| Compound | Symmetry | System | Method | Remark | Result |
|---|---|---|---|---|---|
| andalusite (Al<sub>2</sub>SiO<sub>5</sub>) | - | oxygen interstitial | r2SCAN with HSE06 band edges | - | emission width at 300 K (hole capture at charge -2) 0.82 eV |
| MoNdO<sub>4</sub>Br | P-1 | neodymium vacancy, 2i Wyckoff site with reduced coordinates (0.14, 0.13, 0.73) | r2SCAN with HSE06 band edges | - | emission width at 300 K (hole capture at charge -3) 0.56 eV |
| Mg<sub>3</sub>Al<sub>14</sub>O<sub>24</sub> (magnesium aluminum oxide) | Cm | aluminum vacancy, 4b (0.0, 0.25, 0.38) | r2SCAN with HSE06 band edges | - | emission width at 300 K (electron capture at charge -2) 0.78 eV |
| AlAgGe<sub>2</sub>O<sub>6</sub> | C2/c | substitutional magnesium impurity at the aluminum site | r2SCAN with HSE06 band edges | further charges may be stable | emission width at 300 K (electron capture at charge 0) 0.60 eV |
| Bi<sub>3</sub>ScO<sub>6</sub> (bismuth scandium oxide) | R-3 | substitutional nitrogen impurity at the oxygen site, on the 18f position with (x, y, z) = (0.02, 0.17, 0.88) | r2SCAN with HSE06 band edges | further charges may be stable | emission width at 300 K (electron capture at charge 0) 0.56 eV |
| PbSb2O6-type calcium metaantimonate | P-31m | oxygen interstitial | r2SCAN with HSE06 band edges | - | emission width at 300 K (electron capture at charge +1) 0.86 eV |
| Cd2BeO3 | Cmc21 | interstitial O | r2SCAN with HSE06 band edges | - | emission width at 300 K (electron capture at charge +1) 0.63 eV |
| Zn2WO4 | C2/c | Dy on Zn's site | r2SCAN with HSE06 band edges | further charges may be stable | emission width at 300 K (hole capture at charge -3) 0.45 eV |